{"formula": "InGaZnO₄ (IGZO)", "sg": "P2/m, monoclinic", "case": "Mn_Ga, Ga and Zn ordered in rows, charge 0, spin 2, about Cs symmetry, nucleus: Mn with 5 O at 1.90 to 1.97 Å, part of the defect and with the most spin", "xc": "DD-PBE0 on HSE06 geometries", "remark": "transition-metal guests' couplings missed their lab check; the orbital term is left out, and may be large", "isotropic ⁵⁵Mn hyperfine coupling a [MHz]": -133, "axial ⁵⁵Mn hyperfine coupling b (A∥ = a + 2b) [MHz]": -33.3}
{"formula": "wurtzite gallium(III) nitride", "sg": "P6₃mc, hexagonal", "case": "Mn_Ga, charge +2, spin 1, about C3v symmetry, nucleus: Mn with 4 N at 1.81 Å, part of the defect and with the most spin", "xc": "DFT-HSE06", "remark": "transition-metal guests' couplings missed their lab check; the orbital term is left out, and may be large", "isotropic ⁵⁵Mn hyperfine coupling a [MHz]": -70.7, "axial ⁵⁵Mn hyperfine coupling b (A∥ = a + 2b) [MHz]": 2.42}
{"formula": "silicon-I", "case": "Mnᵢ, charge +2, spin 5/2, about Td symmetry, nucleus: Mn with 10 Si at 2.48 to 2.77 Å, part of the defect and with the most spin", "xc": "PBEsol on HSE06 geometries", "remark": "transition-metal guests' couplings missed their lab check; the orbital term is left out, and may be large", "isotropic ⁵⁵Mn hyperfine coupling a [MHz]": -68.0, "axial ⁵⁵Mn hyperfine coupling b (A∥ = a + 2b) [MHz]": 0.00}
{"formula": "monoclinic HfO2", "sg": "P21/c", "case": "Mn on Hf's site, charge -1, spin 2, about C1 symmetry, nucleus: Mn with 6 O at 1.88 to 2.26 Å, part of the defect and with the most spin", "xc": "DFT-HSE06", "remark": "transition-metal guests' couplings missed their lab check; the orbital term is left out, and may be large", "isotropic ⁵⁵Mn hyperfine coupling a [MHz]": -134, "axial ⁵⁵Mn hyperfine coupling b (A∥ = a + 2b) [MHz]": 30.6}